Computed values

When a vanadium dopant on a Ru site in cubic NbRu₂Al [Fm3̄m] (site fraction 1/16) is calculated with r2SCAN meta-GGA, the substitution energy E_sub is 1.11 eV.